Simulation summary

Formula; System; Functional; Remark; Si 2p3/2 core-electron binding energy (CEBE) from the adsorbate-free substrate's vacuum level on a scale anchored to one measured line [eV]; ΔEB(Si 2p3/2) relative to the substrate line [eV]
bare Si(100), with buckled dimers (p(2×2)); "surface Si atom (bonded to 3 Si, and to Cl of the adsorbate; 0.3 Å below the adsorbate-free surface's top heavy atom; one of 2 alike) beside reacted HfCl4 (split into Cl2Hf (on Si) and 2 × Cl (on Si)), coverage 0.85 per nm²"; HSE06 ΔSCF on r²SCAN+rVV10 geometries; "its lab check passed, but had no case like this; other products may be lower"; 105.14; 0.85